First-principles data

At the DFT (r2SCAN) level, La2Pd21Si6 in Fm-3m shows a perceptual lightness L* of 79, a redness (a*) of 2, a CIELAB b* of 8 and a CIELAB chroma of 8.
According to DFT (r2SCAN), TiNb2B6 in P6/mmm has a Fermi-level DOS projected onto Ti 3d orbitals (per eV per Ti atom) of 0.59, a Fermi-level DOS projected onto Nb 4d orbitals (per eV per Nb atom) of 0.54 and a Fermi-level DOS projected onto B 2p orbitals (per eV per B atom) of 0.069.
According to DFT (r2SCAN), Ba6Zn5Ga in Cmmm has a barium 5p occupation number per atom of 6.0, an occupied Ba 5p band center relative to the Fermi level of -14.06 eV, a zinc 3d occupation number per atom of 10, an occupied Zn 3d band center relative to the Fermi level of -7.23 eV, a gallium 4s occupation number per atom of 1.7 and an occupied Ga 4s band center relative to the Fermi level of -5.49 eV.
At the r2SCAN+rVV10 level, La4RuCl5 in C2/m, No. 12 shows a Fermi-level DOS projected onto La 5d orbitals (per eV per La atom) of 0.39, a Fermi-level DOS projected onto La 4f orbitals (per eV per La atom) of 0.035, a Fermi-level DOS projected onto Ru 4d orbitals (per eV per Ru atom) of 0.12 and a Fermi-level DOS projected onto Cl 3p orbitals (per eV per Cl atom) of 0.010.
At the DFT (r2SCAN) level, Ta5Nb6Pt in Immm, No. 71 shows an ε′(633 nm) of -7.3 and a dielectric loss factor ε″ at 633 nm wavelength of 23.
At the DFT (r2SCAN) level, Ti2NiIr2CuAl2 in P-4m2, No. 115 shows a stiffness matrix element C11 of 334 GPa, a stiffness matrix element C12 of 94.7 GPa, a stiffness matrix element C13 of 178 GPa, a stiffness matrix element C33 of 250 GPa, a stiffness matrix element C44 of 124 GPa and a stiffness matrix element C66 of 39.1 GPa.
At the DFT (r2SCAN) level, Cs2Zn2O3 in C2/m, No. 12 shows a formation energy relative to the convex hull of 21 meV/atom, a cohesive energy (E_coh) of 3.31 eV per atom and a D_calc of 5.66 g/cm³.
According to DFT (r2SCAN), ZrNbAs in Pmmn has a resistivity–mean free path product along the worst axis of 19.5 ×10⁻¹⁶ Ω m².
At the r2SCAN+rVV10 shifted to the HSE06 gap level, Sn3O2F2 in Pnma, No. 62 shows a direct absorption edge (α = 1 μm⁻¹) of 3.44 eV, a calculated onset–gap separation (E_onset − E_gap) of 0.23 eV, a direct absorption edge (α = 10 μm⁻¹) of 3.61 eV, a 589 nm absorption coefficient due to k-conserving transitions of 0.00 per μm and an ideal solar cell efficiency for a 0.5 μm thick absorber with direct absorption only of 1.5 %.
According to DFT (r2SCAN), HfMoFe in Imma has a V/N of 16.2 Å³/atom.
According to DFT (r2SCAN), Sr2FeCuSn4 in Amm2, No. 38 has a magnetic moment per atom of 0.00 Bohr magnetons per atom.
According to DFT (r2SCAN), GeOF2 in P2_1, No. 4 has a band gap Eg neglecting spin-orbit coupling (r2SCAN) of 4.97 eV.
At the hybrid DFT (HSE06) level, Hf2Pt2AlBi in I-42d shows a calculated min. direct gap of 1.14 eV, a bandgap calculated with spin–orbit coupling (SOC) of 1.03 eV and a calculated minimum direct band gap with spin-orbit coupling of 1.03 eV.
At the r2SCAN+U level, MnCr3(PO4)6 in P1, No. 1 shows a magnetic moment per atom of 0.21 Bohr magnetons per atom.
At the DFT (r2SCAN) level, CaY2Au in Cmcm, No. 63 shows a log-log slope of magnetic moment versus volume of -0.38 and a bulk modulus of 40.1 GPa.
According to DFT (r2SCAN), IrB in P6_3/mmc, No. 194 has an average imaginary part of the interband relative permittivity (800–2500 nm) of 26.